DFT results

| Formula | Space group | System | Method | Remark | Result |
|---|---|---|---|---|---|
| amorphous GaZnO_x (Ga/Zn = 1/1) | - | O atom (bonded to 1 Ga and 3 Zn at 1.88 to 2.12 Å), undefected host, quenched structure no. 7 | r2SCAN | such values missed their lab check; a learned potential made the glass | ¹⁷O quadrupolar coupling constant C_Q 1.66 MHz; asymmetry parameter of the nuclear quadrupole interaction 0.28 |
| asymmetric-dimer Si0.5Ge0.5(100)-p(2×2) dosed from the pristine state to 9.8 adsorbed Br per nm² | - | removal of one surface atom as GeBr4(g), A = 1.23 nm² per surface cell | RPBE//r²SCAN+rVV10 | not checked against measurements; a rebuilt layer, which a real surface needn't reach; an upper bound; one random arrangement of the alloy | removal energy at the easiest site found, with any ligands taken from the surface 1.50 eV |
| hexagonal lanthanum oxide | - | O_{i}–O_{i} center, charge state -2, at the O site with 6 La neighbors at 2.73 Å | r2SCAN | such values missed their lab check | O 1s XPS binding energy shift from the pristine host (initial-state approximation, one atom 1.6 Å away from the defect center) -0.27 eV; initial-state O 1s core-level binding-energy shift relative to the perfect crystal (single atom 2.4 Å from the defect center, lower value of the 2 inequivalent sites at that distance) -1.19 eV; initial-state O 1s core-level shift (CLS, binding-energy scale) from pristine bulk for one atom in the shell 2.4 Å from the defect center, higher in value of the shell's 2 site classes 2.12 eV; O 1s XPS binding energy shift from the pristine host (initial-state approximation, one atom 2.9 Å away from the defect center) -0.31 eV; O 1s XPS binding energy shift from the pristine host (initial-state approximation, one atom 3.0 Å away from the defect center) -0.21 eV; O 1s XPS binding energy shift from the pristine host (initial-state approximation, one atom 3.1 Å away from the defect center) 2.24 eV |
| amorphous InZnO_x (In/Zn = 5/1) | - | Zn atom (bonded to 4 O at 1.90 to 2.19 Å), undefected host, quenched structure no. 7 | r2SCAN | such values missed their lab check; a learned potential made the glass | C_Q(⁶⁷Zn) 29.1 MHz; asymmetry parameter of the nuclear quadrupole interaction 0.41 |
| clean Cu2O(111) surface | - | C atom (bonded to O and 2 C) of intact adsorbed hexafluoroacetylacetone (enol), areal coverage of 0.81 per square nanometer | HSE06 ΔSCF on r²SCAN+rVV10 geometries | its lab check passed, but had no case like this; another termination may be more stable; the surface is metastable, as it has a lower form; includes a rearrangement of the slab; at best metastable, as a reacted form is lower; less sure, as electrons probably drifted into a level that the hole pulls down | binding energy Eb of the carbon 1s level with respect to the vacuum level of the surface without adsorbates (calibrated to one measured line) 291.99 eV |
| α-cristobalite SiO2(101) surface with 4.9 single silanol groups per nm² | - | adsorbed product of the step O-GaEt2* + O3 → O-GaEt(OOOEt)* (earlier: GaEt3 binds at O-H and loses Et as C2H6), areal coverage of 0.61 per square nanometer | r²SCAN on r²SCAN+rVV10 geometries | the product may have lower forms | adsorption-induced vacuum level shift ΔE_vac (relative to the surface without adsorbate) 0.00 eV |
| diamond(111) with one H on each top C atom | - | etch step (*C)3CH + CH3(g) → (*C)3C• + CH4(g) (CH3• taking H), 0.88 nm² slab model | r²SCAN+rVV10 | - | zero-point energy term ΔZPE in the reaction barrier from the adsorbed state -0.08 eV; zero-point energy correction to the TS energy with respect to the isolated reactants -0.05 eV; ZPE(adsorbed reactant state) − ZPE(separated reactants) 0.03 eV; ΔZPE of reaction (isolated reactants to isolated products) 0.06 eV |
| tetragonal molybdenum disilicide | No. 139 | one B atom captured by the Si monovacancy, B adjacent to 5 Si and 5 Mo | PBEsol on rescaled r²SCAN geometries | not checked against measurements | interstitial B–vacancy binding energy without zero-point correction (positive = attractive) 2.93 eV; zero-point-corrected vacancy binding energy E_bind of interstitial B (ZPE from r2SCAN, positive when binding is favorable) 2.99 eV |
| germanium-I | - | V_{Ge}–C_{Ge} center, at the measured lattice, charge -1, spin 1/2, about Cs symmetry, nucleus: Ge with 4 Ge at 2.45 Å, 6.42 Å from the atom with the most spin, mean of 2 alike | HSE06 | sensitive to the k-mesh; the isotropic part lacks core polarization | principal HFCC A(⁷³Ge), smallest in magnitude -1.43 MHz; ⁷³Ge hyperfine principal value A2 (ordered by magnitude) -1.44 MHz; principal ⁷³Ge HFCC of greatest magnitude -3.11 MHz |
| antipolar orthorhombic (Pbca) Hf0.5Zr0.5O2 with Si on 6.25% of cation sites and uncompensated O vacancies on 1.56% of O sites | - | unstressed, disorder represented by a single Hf15Zr15Si2O63 quasirandom cell | HSE06 on r²SCAN+rVV10 geometries | not checked against measurements | ΔE_HOMO relative to the polar Pca2_1 phase, aligned at the anions 1.14 eV; ΔE_CBM vs polar Pca21 phase (anion alignment) -0.21 eV |
| gas-phase abstraction Hf(N(CH3)2)3Cp + H → Hf(CH3NCH2)(N(CH3)2)2Cp + H2 | - | - | transition-state theory with Eckart tunneling on r²SCAN-D4//ωB97X-D3(BJ) | not checked against measurements | log₁₀ of the rate coefficient in cm³ molecule⁻¹ s⁻¹ at 100 °C in the high-pressure limit -8.8; log₁₀ of the rate coefficient in cm³ molecule⁻¹ s⁻¹ at 200 °C in the high-pressure limit -8.9; log₁₀ of the rate coefficient in cm³ molecule⁻¹ s⁻¹ at 300 °C in the high-pressure limit -9.1; log₁₀ of the rate coefficient in cm³ molecule⁻¹ s⁻¹ at 400 °C in the high-pressure limit -9.3 |
| hexagonal vanadium aluminum carbide | No. 194 | O_{i}, O2 partial pressure of 1 bar, provided no compound precipitates | PBEsol on rescaled r²SCAN geometries | not checked against measurements; beyond the dilute limit, so only a formal value | log₁₀ ceq (dissolved O atoms per host atom, T = 100 °C) 37.2; log₁₀ ceq (dissolved O atoms per host atom, T = 400 °C) 18.2; log₁₀ ceq (dissolved O atoms per host atom, T = 800 °C) 9.5 |
| H-terminated Si(110) (one H per surface Si atom) | - | etch step (*Si)(*SiH)Si(OH)2 + H2O2(g) → (*Si)Si(OH)3 + *SiH(OH) (H2O2 breaking the Si-Si chain bond; once the site has reacted with 1 H2O), 1.25 nm² slab model | r²SCAN+rVV10 | its k-points omit Γ, so the gap may be too wide | highest occupied level of the slab relative to the vacuum level before reaction -5.18 eV; pre-reaction lowest unoccupied energy level of the slab with respect to vacuum -3.14 eV; slab HOMO energy vs. vacuum after reaction, with any gas-phase product removed -5.17 eV; E_LUMO − E_vac of the slab (after the step, any gaseous product desorbed) -3.10 eV |
| amorphous Ga-Zn oxide (Ga:Zn = 1:2) | - | O atom (bonded to 3 Ga; 2.83 Å from the defect) at interstitial H (charge -1; as H on metal; nearest metals Zn at 1.7 Å, Ga at 1.7 Å, Zn at 2.7 Å, Zn at 3.0 Å and Zn at 3.1 Å) | r2SCAN | not checked against measurements; a learned potential made the glass; usually not the lowest form at this charge; without the cell's charged background, about 0.2 eV higher per unit of positive charge; with the core hole its sign may differ | initial-state O 1s binding energy relative to the average for oxygen in the defect-free film 0.26 eV; initial-state O 1s core-level shift (CLS) from the same atom's binding energy in the pristine structure -0.09 eV |
| Cu(CF2C(O)CHC(CF3)O)(cod) adsorbed on Al/Cu-terminated η2-CuAl(001) (axes b < c < a) | - | cod: 1,5-cyclooctadiene | rev-vdW-DF2 | - | d_max(O-C) within the adsorbate 1.44 Å; d_max(C-F) within the adsorbate 1.41 Å |
| amorphous La2Si2O7 | - | reaction La-O + NH3 → La-NH2 + H-O of one molecule with one La-O bond, at one 2.16 Å bond picked for a low transition state and for a low product, with the attacked La bonded to 6 O, and the leaving O to 3 La at angles of 127° and 138° to the bond | PBE0-D3(BJ) on r²SCAN+rVV10 geometries | barely checked against measurements; a learned potential made the glass; probably about 0.2 eV too low, to judge by coupled cluster on molecules; the search is unsure in glasses with a metal; the attacked bond doesn't fully break | TS energy (relative to the isolated molecule and bare glass) -0.04 eV; energy barrier relative to the most stable pre-reaction complex at the bond 1.11 eV |